DFT results

| compound | symmetry | case | functional | remark | formation energy [eV] |
|---|---|---|---|---|---|
| RuPtNi2Al2 | P4mm | neutral Al-on-Ni antisite (13-fold site), 24-atom cell, from the pure elements | AM05 | doubtful: it includes the strain energy of another functional's geometry | -0.39 |